Calculated properties

| Compound | Symmetry | Theory | Result |
|---|---|---|---|
| Y2Pt3Zn5 | Cmc21 | DFT (r2SCAN) | Bader partial charge averaged over Y sites 1.78 e; Bader partial charge averaged over Pt sites -1.50 e; Bader partial charge averaged over Zn sites 0.19 e |
| Ca5MgIn6 | Immm | DFT (r2SCAN) | occupation n_5s per In atom 1.5; occupied In 5s band center relative to the Fermi level -5.32 eV; occupation n_5p per In atom 2.7; occupied In 5p band center relative to the Fermi level -1.86 eV |